{"compound": "MgPb₂SnSe₄(010) slab", "space_group": "No. 12", "system": "10.4 Å thick", "method": "DFT-r2SCAN", "CBM depth below vacuum [eV]": 4.06}